First-principles data

| Compound | System | Theory | Electron affinity [eV] |
|---|---|---|---|
| 4H-germanium(0001) | H-terminated 19.7 Å slab | PBE0 | 3.5 |